DFT results

Q: What does Boltzmann equation in PET-MAD (on a structure that the potential relaxed and DFT didn't) give for rhombohedral LaAlO₃ in R3̄c, rhombohedral (temperature: 600)?
A: The average κL at 600 K (MLIP, BTE) is 6.60 W/m·K, the BTE-calculated κ_latt in the direction of easiest heat flow at 600 K (ML interatomic potential) is 7.00 W/m·K, the MLIP-BTE phonon thermal conductivity at 600 K, minimised over all directions is 6.40 W/m·K, the lattice thermal conductivity anisotropy ratio κ_max/κ_min at 600 K (BTE, machine-learned potential) is 1.10, the mean lattice contribution to the thermal conductivity at 600 K with all elements monoisotopic (Boltzmann equation, machine-learnt potential) is 6.60 W/m·K and the average phonon linewidth as a percentage of frequency at 600 K from a BTE calculation with a machine learning potential (MLP) is 4.6 %.

Task: estimate the Boltzmann equation in PET-MAD, on a structure that the potential relaxed and DFT didn't result for β-Y2Si2O7 in C2/m (temperature: 600).
Answer: average κL at 600 K (MLIP, BTE) 4.47 W/m·K, BTE-calculated κ_latt in the direction of easiest heat flow at 600 K (ML interatomic potential) 5.58 W/m·K, MLIP-BTE phonon thermal conductivity at 600 K, minimised over all directions 3.47 W/m·K, lattice thermal conductivity anisotropy ratio κ_max/κ_min at 600 K (BTE, machine-learned potential) 1.61, mean lattice contribution to the thermal conductivity at 600 K with all elements monoisotopic (Boltzmann equation, machine-learnt potential) 4.48 W/m·K and average phonon linewidth as a percentage of frequency at 600 K from a BTE calculation with a machine learning potential (MLP) 3.7 %

Q: What does Boltzmann equation in PET-MAD (on a structure that the potential relaxed and DFT didn't) give for ZrO2 in P42/mnm (temperature: 600)?
A: The average κL at 600 K (MLIP, BTE) is 8.20 W/m·K, the BTE-calculated κ_latt in the direction of easiest heat flow at 600 K (ML interatomic potential) is 10.10 W/m·K, the MLIP-BTE phonon thermal conductivity at 600 K, minimised over all directions is 7.20 W/m·K, the lattice thermal conductivity anisotropy ratio κ_max/κ_min at 600 K (BTE, machine-learned potential) is 1.41, the mean lattice contribution to the thermal conductivity at 600 K with all elements monoisotopic (Boltzmann equation, machine-learnt potential) is 8.20 W/m·K and the average phonon linewidth as a percentage of frequency at 600 K from a BTE calculation with a machine learning potential (MLP) is 5.0 %.